Crystal & Symmetry & Theory & Remark & Result \\
\hline
TiNb2RuN4 & Pmm2 & PET-OMAD-S (machine-learned potential) & - & V/N 10.7 Å3/atom \\
MgY$_2$Sc & P4/mmm & PET-MAD-S 1.6 (machine-learned potential) & without LO-TO splitting & highest phonon wavenumber at q = 0 (without LO–TO splitting) 214 1/cm \\